With LDA, we obtain for Ga2Sb in P63/mmc, no. 194 (uniaxial [0001] strain of -1.2%) (remark: doubtful) a density of electronic states g(E) within roughly 0.2 eV on either side of the Fermi level of 0.432 states/eV per atom.